Formula, Symmetry, System, expt., Method, Electron work function [eV]
Zr-Os-Zn compound Zr2Os3Zn, P6_3/mmc, (0001) surface plane, -, r²SCAN, 3.66
FeNi2, Cmmm, (100) surface, -, r²SCAN, 4.74
iridium tungsten oxide (Ir2WO6), Pbcn, (130) surface plane, -, r²SCAN, 6.10
YFe2Ge2, I4/mmm, (103) surface, -, GGA-PBEsol, 4.29
Pd-Ni-In compound Pd2NiIn, Fm-3m, "(110) surface plane, no spin", -, GGA-PBEsol, 4.76
hexagonal TaB2(11-22) surface, -, -, TaB2 (P6/mmm): work function 4.09 eV (298 K), r²SCAN, 4.29
Mg-Pt compound MgPt7, Fm-3m, (110) surface plane, -, r²SCAN, 5.03
A15 Nb3Ga(211) surface, -, -, -, r²SCAN, 3.89
zinc tin antimonide (Zn2SnSb2), C2/m, (60-1) surface plane, -, r2SCAN+rVV10, 4.72
niobium tungsten cobalt boride (Nb2WCoB3), Cmcm, (131) surface plane, -, r²SCAN, 4.32
LaCoSi2, Cmcm, (061) surface, -, r²SCAN, 3.54
Y3VPd12, Im-3m, (111) surface, -, r²SCAN, 4.17
Co5AlSi2, Pbam, (201) surface, -, r²SCAN, 4.74
Ti2BC(20-1) surface, C2/m, -, -, r²SCAN, 3.68
titanium phosphide (Ti2P), Pnma, (210) surface plane, -, r²SCAN, 3.95
Cu4TeSe5(100) surface, Pmmn, -, -, r²SCAN, 5.31
Ta2CN(101) surface, I4_1/amd, -, -, r²SCAN, 3.23
ReTc3, Pm-3n, (210) surface, -, GGA-PBEsol, 4.70
TmB18C3(010) surface, Imm2, -, -, r²SCAN, 3.83
Pr3Lu3CrSbTe(130) surface, Pnnm, -, -, r²SCAN, 3.29
Hf8C2N3(11-1) surface, C2/m, -, -, r²SCAN, 3.55
Hf-V-Ru compound Hf2VRu3, P-3m1, (10-13) surface plane, -, r²SCAN, 4.03
scandium tungsten rhenium carbide (ScW2Re2C4), P6_3mc, (10-10) surface plane, -, r²SCAN, 4.28
V-Mo compound VMo, Fd-3m, (111) surface plane, -, r²SCAN, 3.86
WNi2B2, C2/m, "(001) surface, no spin", -, GGA-PBEsol, 5.10
In-Sn-Bi compound InSn2Bi, Pmmn, (001) surface plane, -, r2SCAN+rVV10, 3.87
Ti4MnInGaAl, Pmmm, (100) surface, -, r²SCAN, 4.43
lanthanum silver iron oxide (LaAgFe2O6), R32, (10-14) surface plane, -, r²SCAN, 5.75
copper vanadium oxide (CuV8O20), C2, (001) surface plane, -, r²SCAN, 7.23
Mn-Zn compound MnZn2, Fd-3m, (110) surface plane, -, r²SCAN, 4.34
Co-Zn-Al compound Co2Zn2Al, I4/mmm, (001) surface plane, -, r2SCAN+rVV10, 3.91
Mn-Fe compound MnFe6, P-6m2, (11-20) surface plane, -, r²SCAN, 4.03